DFT results

With hybrid DFT (HSE06), we obtain for InAl2P3 (No. 156) a computed largest energy gap near the Fermi level of 1.962 eV and a computed energy of the lowest unoccupied state relative to the highest occupied state of 1.962 eV. With HSEsol, we obtain for Si-site Ti in Ba3SiO5 (No. 140) (1 in 4) a computed largest energy gap near the Fermi level of 4.501 eV and a computed energy of the lowest unoccupied state relative to the highest occupied state of 4.501 eV. Calculations on a neutral S vacancy defect in SrCaSTe (No. 160) (28-atom cell) with PBE0@PBE (remark: doubtful) yield a computed largest energy gap near the Fermi level of 1.414 eV. With PBE0@PBE, we obtain for N-site C (site 2 of 4) in AlB5N6 (No. 146) (1 in 24) a computed largest energy gap near the Fermi level of 4.511 eV, a computed energy of the lowest unoccupied state relative to the highest occupied state of 2.125 eV, a total spin moment per cell of 1 μB and a max. atomic spin moment ms of 0.191 μB.